PET-OMat-S (machine-learned potential) gives TaTiGeSi3 (space group C2) an alloy formation enthalpy from the C2 parent compounds Ti₂GeSi₃ and Ta₂GeSi₃ of -6.414 meV atom⁻¹.